First-principles data

Q: What does r²SCAN give for the scandium silicide ScSi in Cmcm?
A: The compression modulus is 104 GPa.

Task: estimate the r2SCAN+U result for RbGaUCl6 in P-31c.
Answer: average Bader volume of Rb 30.0 Å^3, average Bader volume of Ga 24.4 Å^3, average Bader volume of U 19.1 Å^3 and average Bader volume of Cl 36.4 Å^3

Q: What does r2SCAN+rVV10 give for the bismuth copper tin selenide BiCuSnSe3 in P2_1/m?
A: The electron m* at 2° relative to the a axis is 0.17 m₀, the effective electron mass in the b direction is 0.25 m₀ and the effective electron mass at 2° to the ab-plane normal is 0.64 m₀.

Q: What does r²SCAN give for AgZnMn4Se8 in F-43m?
A: The average net Bader charge per Ag atom is 0.34 e, the average net Bader charge per Zn atom is 0.82 e, the average net Bader charge per Mn atom is 1.20 e and the average net Bader charge per Se atom is -0.75 e.

Task: estimate the r²SCAN result for YFe4Al8 in I4/mmm.
Answer: net magnetic moment μ 0.54 μB per atom

Task: estimate the r²SCAN result for Li2PrDyO2Se2 in P4mm.
Answer: closest Dy–O contact distance 2.24 Å, closest Pr–O contact distance 2.35 Å and closest Li–Se contact distance 2.52 Å

Task: estimate the r²SCAN result for the calcium gallium tin oxide CaGa2SnO6 in R-3.
Answer: atomic volume 12.9 Å3/atom

Task: estimate the r²SCAN result for NaCu3MnS4 in P-43m.
Answer: net magnetic moment μ 0.33 μB per atom

Q: What does r²SCAN give for intermetallic Ba2PdIn2 in C2/m?
A: The elastic modulus c44 is 14.7 GPa, the elastic modulus c55 is 16.2 GPa, the elastic modulus c66 is 8.6 GPa, the elastic modulus c15 is -0.3 GPa, the elastic modulus c25 is 5.2 GPa and the elastic modulus c35 is -1.5 GPa.

Q: What does r2SCAN + SOC give for the calcium tin sulfide CaSnS3 in Pnma?
A: The valence-band spin splitting is 0.00 meV, the k-linear spin-splitting coefficient of the valence band is 0.00 eV Å, the conduction-band spin splitting Δ_c is 0.00 meV and the coefficient α of the linear-in-k spin splitting in the conduction band is 0.00 eV Å.

Q: What does r2SCAN+rVV10 give for the lanthanum silver antimonide La2AgSb4 in P-4m2?
A: The average net Bader charge per La atom is 1.53 e, the average net Bader charge per Ag atom is -0.44 e and the average net Bader charge per Sb atom is -0.65 e.

Q: What does r²SCAN give for the tantalum cobalt gallium antimonide Ta2Co2GaSb in I-42d?
A: The G is 103 GPa, the elastic modulus is 262 GPa, the Poisson's ratio ν is 0.27, the crystallographic density D_x is 11.4 g/cm³, the incompressibility K is 188 GPa and the universal elastic anisotropy index is 0.03.

Task: estimate the r2SCAN+rVV10 result for the mercury tin bromide Hg2SnBr2 in R-3m.
Answer: electron mass m* in the basal (ab) plane 0.32 m₀ and electron mass parallel to the c-axis 0.27 m₀

Q: What does r²SCAN give for the 193Ir Mössbauer spectrum of manganese iron iridium germanide MnFeIrGe in Pmn2_1?
A: The Ir isomer shift relative to Ir metal is 0.04 mm/s.

Task: estimate the r2SCAN+rVV10 result for K4RhSbCl12 in P4/mmm.
Answer: average net Bader charge per K atom 0.88 e, average net Bader charge per Rh atom 1.01 e, average net Bader charge per Sb atom 2.34 e and average net Bader charge per Cl atom -0.57 e

Q: What does r²SCAN give for the niobium phosphide NbP in P-6m2?
A: The average net Bader charge per Nb atom is 1.23 e and the average net Bader charge per P atom is -1.23 e.